First-principles data

With r²SCAN, we obtain for Li<sub>4</sub>Sb<sub>3</sub>Si in No. 229 a polarization contrast in reflectance at 532 nm of 0 points.